| formula | symmetry | case | theory | remark | result |
|---|---|---|---|---|---|
| orthorhombic Ca5SbP2 | No. 69 | tellurium replacing phosphorus (Te_P), 1 out of 8 | hybrid DFT (HSE06) | - | mean density of states in a window of roughly ±0.4 eV centred on E_F 0.250 states/eV per atom |
| tetragonal La2AgAu3Sn4 | No. 115 | neutral vacancy on the gold sublattice (V_Au) (5-fold site), 30-atom host supercell | optPBE-vdW | - | mean density of states in a window of roughly ±0.4 eV centred on E_F 0.443 states/eV per atom |
| tetragonal MoGe2 | - | tantalum replacing germanium (Ta_Ge), 1 out of 18 | hybrid DFT (HSE06) | - | mean density of states in a window of roughly ±0.4 eV centred on E_F 0.193 states/eV per atom |
| orthorhombic Cs2PtSSe | No. 44 | rubidium replacing cesium (Rb_Cs), 12.5% Rb substitution | HISS+SOC | - | theoretical largest energy gap near the Fermi level 2.685 eV; theoretical E_LUMO − E_HOMO 2.685 eV |
| monoclinic MgCdZn2Te4 | No. 6 | neutral vacancy on the zinc sublattice (V_Zn) (site 1 of 2), 32-site supercell, all Δμ = 0 relative to the elemental phases | r2SCAN+D4 | - | defect formation energy 2.8 eV |
| orthorhombic Mn2CoPdNi4 | No. 47 | - | DFT (PBEsol) | - | mean density of states in a window of roughly ±0.4 eV centred on E_F 1.214 states/eV per atom; spin polarisation near the Fermi level 13.82 %; largest local spin magnetic moment μ_spin 3.024 μ_B |
| orthorhombic MgHgS2(100) surface | No. 33 | 14.2 Å thin film | rSCAN | doubtful: it includes the strain energy of another functional's geometry | surface energy γ 0.4 J/m2 |
| tetragonal CaGa2SiN4(100) surface | No. 121 | 9.8 Å thin film | hybrid DFT (HSE06) | - | theoretical lowest direct bandgap 1.530 eV |
| HfTiNi2SiGe | Cm | - | SevenNet-l3i5 (machine-learned potential) | - | formation energy from the elements -0.7 eV atom⁻¹ |
| ScInZnSe3 | P21/m | (010) surface, 5.8 Å film | hybrid DFT (HSE06) | - | ionisation energy 5.0 eV |
| monoclinic GdScO3 | No. 11 | - | HSE12s | - | largest local spin magnetic moment μ_spin 6.949 μ_B |
| orthorhombic Na2UO4(100) surface | No. 55 | 5.7 Å thin film | PBEsol+U+D3(BJ) | - | theoretical lowest direct bandgap 3.194 eV |
| Al2Se3 | - | (110)-cut slab, t ≈ 7 Å, outermost Se atoms replaced with S | hybrid DFT (HSE06) | - | CBM depth below vacuum 3.7 eV |
| monoclinic HgZn4S2Te3 | No. 8 | - | DFT (r2SCAN) | - | m_e* 0.11 m_e |
| KIrF6 | R-3m | - | DFT-LDA | - | largest local spin magnetic moment μ_spin 1.164 μ_B |
| hexagonal Hf3GeN2 | No. 194 | antimony replacing germanium (Sb_Ge), 16.7% Sb substitution | DFT (r2SCAN) | - | a 3.188 Å; length of lattice vector c 19.18 Å; ⟨d_NN⟩ (dopant site, 12-fold coordination) 3.044 Å; volume change per atom 1.153 % |
| monoclinic In3GaAl2P6 | No. 8 | neutral vacancy on the aluminum sublattice (V_Al) (site 1 of 2), 36-atom host supercell | DFT (r2SCAN) | - | mean outward NN displacement Δr around the defect -0.671 Å; displacement d_max of the most displaced host atom 2.278 Å |
| Ti3Cu4Si4 | Immm | - | DFT (PBEsol) | - | atomic volume 13 Å^3/atom |
| rhombohedral HoOF(10-11) surface | - | 9.7 Å thin film | hybrid DFT (HSE06) | - | ionisation energy 6.3 eV |
| ZrS3 | P21/m | Co substituting for Zr, 1 in 8 | r2SCAN+rVV10 | - | a 5.102 Å; lattice parameter b 3.642 Å; length of lattice vector c 9.037 Å; ⟨d_NN⟩ (dopant site, 8-fold coordination) 2.652 Å; volume change per atom -0.453 % |
| rhombohedral ZnSn2Bi(11-20) surface | No. 160 | 4.4 Å thin film | hybrid DFT (HSE06) | doubtful: it includes the strain energy of another functional's geometry | surface energy γ 0.2 J/m2 |
| tetragonal Hf4CuZn | No. 124 | - | DFT (r2SCAN) | - | formation energy from the elements -0.1 eV atom⁻¹ |
| orthorhombic NbMoPt4(110) surface | No. 47 | 4.5 Å thin film | DFT (PBEsol) | - | surface energy γ 2.1 J/m2 |
| YRu2BP | Cmcm | - | r2SCAN+SOC | - | formation energy from the elements -0.8 eV atom⁻¹ |